First-principles data

r2SCAN run on ZnMo2O7 (space group P2_1) finished: d_h = 20.8 pC/N, maximum shear piezoelectric coefficient = 13.5 pC/N, max. thickness-shear k² = 2.0 %
r2SCAN run on (001) CaCo2Si2 surface (space group I4/mmm), spin polarization neglected finished: workfunction = 1.9 eV
r2SCAN run on (114) BeAl2S4 surface (space group I-42m) finished: surface energy γ = 0.7 J/m²
r²SCAN+U run on MnSnF4 (space group P-1) finished: highest magnetic moment on any atom = 4.25 μB, spontaneous magnetization = 0.00 T, E(lowest non-FM order) − E(FM) = -10 meV per magnetic atom